Calculated properties

With r²SCAN, we obtain for AlY₃Ge₂ (Pnma) a formation energy from the elements of -0.81 eV/atom.

With r2SCAN+rVV10, we obtain for CeTlGeS₄ (P1̄) a formation energy from the elements of -1.19 eV/atom.

Calculations on BaIn2UBr8 (P2/m) with r2SCAN+U yield a formation energy from the elements of -1.52 eV/atom.

Calculations on CaLa2InO (P4/mmm) with r2SCAN+rVV10 yield a formation energy from the elements of -1.61 eV/atom.

Calculations on GaCo₂Mg₃ (Fd3̄m) with r²SCAN yield a formation energy from the elements of -0.07 eV/atom.

With r²SCAN, we obtain for Cu₃TiHf (P4/nmm) a formation energy from the elements of -0.13 eV/atom.

With r²SCAN, we obtain for Cu₂Zr₂Mg (P4/mbm) a formation energy from the elements of -0.14 eV/atom.

Calculations on PdGaSb (F-43m) with r²SCAN yield a formation energy from the elements of -0.34 eV/atom.

Calculations on Ga₃Ru₃Sc₂ (Pmmm) with r²SCAN yield a formation energy from the elements of -0.49 eV/atom.

Calculations on Ti₉C₄O₂ (P3̄c1) with r²SCAN yield a formation energy from the elements of -1.30 eV/atom.

Calculations on RhNiCaP₂ (I4̄m2) with r²SCAN yield a formation energy from the elements of -0.95 eV/atom.

With r2SCAN+rVV10, we obtain for MnMg₄Se₅ (I4̄) a formation energy from the elements of -1.33 eV/atom.

Measurements on KHg (P-1) find a formation enthalpy of -56.1 kJ/mol, or -0.291 eV/atom. Calculations on KHg (P-1) with r²SCAN yield a formation energy from the elements of -0.27 eV/atom.

Calculations on Pm₂NdCs₃Te₆ (C2/m) with r2SCAN+rVV10 yield a formation energy from the elements of -1.69 eV/atom.

With r²SCAN, we obtain for CuYSrSe₃ (Cmcm) a formation energy from the elements of -1.80 eV/atom.

Calculations on VFe4AlSi2 (R-3m) with r²SCAN yield a formation energy from the elements of -0.36 eV/atom.

Calculations on GaZn₂Sr₅ (I4/mcm) with r²SCAN yield a formation energy from the elements of -0.22 eV/atom.

Calculations on Zn₂CdBaF₈ (P1̄) with r²SCAN yield a formation energy from the elements of -2.90 eV/atom.

Calculations on AcMg3P3 (R-3) with r2SCAN+rVV10 yield a formation energy from the elements of -1.04 eV/atom.

With r²SCAN, we obtain for Hf5Ir2In4 (Pbam) a formation energy from the elements of -0.59 eV/atom.

With r2SCAN+U, we obtain for KHg2UCl6 (Fm-3m) a formation energy from the elements of -1.52 eV/atom.

As measured, Mg3P2 (Ia-3) has a formation enthalpy of -464.6 kJ/mol, or -0.9631 eV/atom (298 K, relative to white phosphorus). With r²SCAN, we obtain for Mg3P2 (P-3m1) a formation energy from the elements of -0.79 eV/atom.

With r²SCAN, we obtain for Ba2PdSn3 (Fmmm) a formation energy from the elements of -0.76 eV/atom.

Calculations on RaNa₆O₄ (P4₂/nmc) with r²SCAN yield a formation energy from the elements of -1.52 eV/atom.

Calculations on Ag3Ni2RhO6 (C2/m) with r2SCAN+U yield a formation energy from the elements of -0.81 eV/atom.

Calculations on ScFe2NiC (P4/mmm) with r²SCAN yield a formation energy from the elements of -0.12 eV/atom.

Calculations on Pt₁₂Pd₃Fe (P4/mmm) with r²SCAN yield a formation energy from the elements of -0.11 eV/atom.

Calculations on InPdCa₄ (C2/c) with r²SCAN yield a formation energy from the elements of -0.47 eV/atom.

With r²SCAN, we obtain for ZrPd2 (I4/mmm) a formation energy from the elements of -0.79 eV/atom.

With r²SCAN, we obtain for Ba5SrMg6 (Immm) a formation energy from the elements of -0.05 eV/atom.

Calculations on MgZrCu2 (Fm-3m) with r²SCAN yield a formation energy from the elements of -0.18 eV/atom.

With r2SCAN+rVV10, we obtain for VBeRb₂S₄ (Fddd) a formation energy from the elements of -1.30 eV/atom.